MoO$_{2}$I$_{2}$* → MoOI$_{2}$* + O* on Mo(110) already carrying 5.3 × 10¹⁴ I adatoms/cm², 1.12 nm² cell; harmonic transition-state theory on optB88-vdW//rev-vdW-DF2 (remark: the same calculation in rev-vdW-DF2 missed its lab check on clean surfaces' barriers; the barrier may be too high, as the path starts above the reactants' lowest state; the layer rearranges into a higher form than its reference, and a lower one may exist; may be too fast, as any rise to the separated fragments isn't counted); log10 γ (reaction probability per gas-phase collision with the surface, no blocking by the layer, 300 °C) 0.0
reaction Ru(Me-amd)2(CO)2* → Ru(Me-amd)2(CO)* + CO* on Ru(0001) precovered with 5.0 CH3 per nm², 1.59 nm² cell, Me-amd: N,N'-dimethylacetamidinate; harmonic transition-state theory on optB88-vdW//rev-vdW-DF2 (remark: the same calculation in rev-vdW-DF2 missed its lab check on clean surfaces' barriers; any barrier to entering the layer is left out; may be too fast, as any rise to the separated fragments isn't counted); log10 γ (reaction probability per gas-phase collision with the surface, no blocking by the layer, 300 °C) 0.0